Q: What does PBEsol give for a single Cu adatom at an A-type step on Cu(111) with Mg in every other edge site (remark: the adatom is metastable, as it's lower once it enters or rearranges the surface; the added element's arrangement is assumed)?
A: The adsorption energy difference between the foot of the step and the terrace (step minus terrace, negative if the step is favored) is -0.592 eV.

Q: What does r²SCAN+rVV10 give for the Ru monomer at an A step (square microfacet) on Ru(0001), with Ta at every third edge site (remark: the program warned about an electronic state; the slab's magnetism may be an artefact; the added element's arrangement is assumed)?
A: The adsorption energy difference between the foot of the step and the terrace (step minus terrace, negative if the step is favored) is -1.274 eV.

Task: estimate the PBEsol result for a single Rh adatom at a B-type step on Rh(111) with Mg in every other edge site (remark: the adatom is metastable, as it's lower once it enters or rearranges the surface; the added element's arrangement is assumed).
Answer: adsorption energy difference between the foot of the step and the terrace (step minus terrace, negative if the step is favored) -0.895 eV

Task: estimate the r²SCAN+rVV10 result for a single molybdenum adatom at the B-type step edge, with its triangular microfacet, on gold (111) (remark: the adatom is metastable, as it's lower once it enters or rearranges the surface).
Answer: adsorption energy difference between the foot of the step and the terrace (step minus terrace, negative if the step is favored) -0.873 eV

Task: estimate the r²SCAN+rVV10 result for Au/Mo(110), single adatom at a close-packed step (remark: the slab's magnetism may be an artefact).
Answer: adsorption energy difference between the foot of the step and the terrace (step minus terrace, negative if the step is favored) -0.464 eV

Q: What does r²SCAN+rVV10 give for Cu/Ir(100), single adatom at a close-packed step?
A: The adsorption energy difference between the foot of the step and the terrace (step minus terrace, negative if the step is favored) is -0.261 eV.

Task: estimate the r²SCAN+rVV10 result for Ru/Ta(110), single adatom at a close-packed step (remark: the program warned about an electronic state; the slab's magnetism may be an artefact).
Answer: adsorption energy difference between the foot of the step and the terrace (step minus terrace, negative if the step is favored) -0.788 eV